Pb3TiZr2O9 (space group Cmmm), at 12 GPa | DFT (r2SCAN) | electron effective mass: 0.82 m_e
Al3As2Sb (space group P3m1), +1% (0001) biaxial strain, out-of-plane dimension fixed | r2SCAN+D3(BJ) | electron effective mass: 0.21 m_e
ordered Ga0.75Al0.25P (space group Cm), +2% (010) biaxial strain, out-of-plane dimension fixed | DFT (r2SCAN) (remark: doubtful) | electron effective mass: 0.35 m_e
ordered Mg0.5Zn0.5O (space group P-4m2) | PBE+D3(BJ) | electron effective mass: 0.27 m_e
potassium sodium chloride K2NaCl3 (space group I4/mmm), -3% (001) biaxial strain, out-of-plane dimension fixed | PBE+D3(BJ) | electron effective mass: 0.43 m_e
ordered GaAs0.75P0.25 (space group Cm), -3% (001) biaxial strain, out-of-plane dimension fixed | DFT-PBEsol | electron effective mass: 0.15 m_e [expt.: GaAs0.75P0.25 (alloy, F-43m): electron mass 0.15 m_e (5.7e+18 carriers per cm³, 300 K, n-type, reflectivity and Faraday rotation)]
BaPbZr2O6 (space group Pmm2), -1.6% uniaxial strain along [001] | DFT-PBEsol | electron effective mass: 0.70 m_e
Cd3PbS3Se (space group P3m1) | DFT (r2SCAN) | electron effective mass: 0.31 m_e
yttrium scandium indium nitride YScInN3 (space group C2/m), at 16 GPa | DFT (r2SCAN) | electron effective mass: 0.42 m_e
ordered W0.5Mo0.5O3 (space group P4cc), -1.5% equibiaxial strain in (001) | DFT-PBEsol (remark: doubtful) | electron effective mass: 0.26 m_e
Hf2ZrS3Se3, free-standing 2D crystal, uniaxially strained by +2% along a shortest lattice vector, transverse dimensions unchanged | DFT-PBEsol (remark: doubtful) | electron effective mass: 0.40 m_e
ordered Ge0.2Si0.8C (space group I-4), uniaxial ε_[110] = -3%, ε⊥ = 0 | GFN1-xTB (tight binding) | electron effective mass: 0.41 m_e
calcium bismuth tin oxide CaBi2SnO6 (space group R-3), -1.5% equibiaxial strain in (0001) | SCAN | electron effective mass: 0.53 m_e
wurtzite cadmium(II) telluride (space group P63mc) | DFT-PBE | electron effective mass: 0.06 m_e [expt.: CdTe (F-43m): electron mass 0.11 m_e (density-of-states)]
ordered In0.75Al0.25N (space group Pm) | DFT (r2SCAN) | electron effective mass: 0.11 m_e
yttrium gallium nitride YGaN2 (space group Pmc21) | DFT (r2SCAN) | electron effective mass: 0.25 m_e
CsI (space group Fm-3m) | PBE+D3 | electron effective mass: 0.36 m_e [expt.: CsI (CsCl type, Pm-3m): electron mass 0.96 m_e (polaron mass)]
Pb2SeTe (space group Pmn21) | rev-vdW-DF2 | electron effective mass: 0.14 m_e
indium aluminum nitride InAl2N3 (space group Cmc21) | DFT-PBE | electron effective mass: 0.25 m_e
niobia (Nb2O5) (space group Pbam), under uniaxial strain of +1% in the [010] direction | WC | electron effective mass: 0.97 m_e [expt.: unstrained Nb2O5 (phase not stated): electron mass 3 m_e (density-of-states)]
germanium monoselenide (GeSe), free-standing 2D crystal | rev-vdW-DF2 (remark: doubtful) | electron effective mass: 0.20 m_e
cubic perovskite lead metastannate | DFT-PBE | electron effective mass: 0.23 m_e
scandium yttrium aluminum oxide ScYAl2O6 (space group P-3m1), -3% (0001) biaxial strain, out-of-plane dimension fixed | DFT-PBE (remark: doubtful) | electron effective mass: 1.19 m_e
magnesium metasilicate (MgSiO3) (space group R32) | PBEsol+D3 | electron effective mass: 0.36 m_e